DFT results

Crystal; Space group; System; Method; Remark; Result
cubic Y2O3; Ia-3; vacancy of O, charge +2, atom: Y with 5 O at 2.13 to 2.27 Å, 2.6 Å from the defect; DFT (r2SCAN); -; "ground-state partial charge on yttrium from Bader analysis 2.16 e; change in Y Bader charge relative to the perfect crystal -0.04 e"
gaseous Zr(NH2)2(NMe2)2; -; name: diamidobis(dimethylamido)zirconium; ωB97M-V//ωB97X-D3(BJ); "not checked against measurements; more diffuse functions might bind the anion more; the ion is at best metastable"; "EA_adiab -0.51 eV; vertical photodetachment energy of the anion 0.18 eV"
zinc-blende Si0.5Ge0.5; F-43m, No. 216; germanium monovacancy (VGe), an ordered alloy, charge -2, spin 1, about D2d symmetry, nucleus: Ge with 4 Si at 2.40 to 2.43 Å, 2.43 Å from the atom with the most spin, mean of 8 alike; PBEsol on HSE06 geometries; "a lower, rearranged state exists; the state is in doubt"; atomic spin population (Voronoi partitioning) 0.023 electrons
amorphous In-Ga-Zn oxide (In:Ga:Zn = 2:2:1); -; O atom (bonded to 3 In at 2.08 to 2.09 Å), defect-free, quenched sample 2; r²SCAN with semicore states; "such values missed their lab check; a learned potential made the glass"; NQCC C_Q for ¹⁷O 5.61 MHz
an extra F atom in amorphous Ta2N; -; in one cell, at the highest saddle of the easiest endless path, with nearby atoms Ta 2.03, Ta 2.08, Ta 2.27, N 2.31 Å away; DFT (r2SCAN); a learned potential made the glass; "imaginary vibrational frequency of F in the fixed host (lowest of three modes) 145 cm⁻¹; intermediate of the three vibrational eigenfrequencies of the F atom in a static host 308 cm⁻¹; ω_max of the three F vibrational modes in the frozen-host approximation 620 cm⁻¹"
W_6 on one layer of hexagonal BN (h-BN); -; no chemical reaction with the support; DFT (PBEsol); the same calculation in r2SCAN+rVV10 missed its lab check; energy of the heaped or upright form less the flat-lying form -3.26 eV
bixbyite In2O3; Ia-3; Fe on In's site, charge +2, spin 3/2, on the In site with 6 O at a mean 2.18 Å, about S6 symmetry, nucleus: In with 6 O at 2.17 to 2.23 Å, 5.07 Å from the atom with the most spin, mean of 6 alike; PBEsol on HSE06 geometries; -; "quadrupolar coupling constant CQ of ¹¹⁵In 153 MHz; atomic spin population (Voronoi partitioning) 0.000 electrons"
HfSiO4; I41/amd, No. 141; fluorine dopant on an oxygen site (FO); DD-RSH-CAM; -; "closest fluorine–silicon distance, charge state +1 1.66 Å; displacement of F from the lattice site in charge state +1 0.16 Å; closest fluorine–hafnium distance, charge state -1 2.05 Å; displacement of F from the lattice site in charge state -1 0.16 Å"